Simulation summary

amorphous HfO2 on amorphous InGaZn4O7, In atom (bonded to 4 O at 2.15 to 2.28 Å; 1.9 Å from the defect's centre; 4.1 Å into the amorphous InGaZn4O7 from the interface) at an O vacancy (charge 0; 5.5 Å into the amorphous InGaZn4O7 from the interface) in a stack / PBEsol ΔSCF on HSE06 geometries (remark: atoms' shifts narrowly missed their lab check; one small model of the interface) / core-level In 3d binding-energy shift (relative to the mean line inside the amorphous InGaZn4O7 without the defect) -0.01 eV / initial-state part of the In 3d shift (relative to the mean line inside the amorphous InGaZn4O7 without the defect) 0.41 eV / final-state (screening) part of the In 3d shift (relative to the mean line inside the amorphous InGaZn4O7 without the defect) -0.42 eV
Y2O3 (amorphous), one H2 molecule / transition-state theory on PBE0-D3(BJ) on r²SCAN+rVV10 geometries (remark: not checked against measurements; a learned potential made the glass; for the intact gas, which may also react with the glass; uncertain by an order of magnitude or more; a real film may be far more permeable; in some cells counted from a lower form of the glass, or a lower path may be missing) / log10 of the permeability in mol/(m s Pa) (dilute gas, 25 °C, median over 5 cells) -38.6 / log10 of the permeability in mol/(m s Pa) (dilute gas, 200 °C, median over 5 cells) -29.4 / log10 of the permeability in mol/(m s Pa) (dilute gas, 400 °C, median over 5 cells) -24.8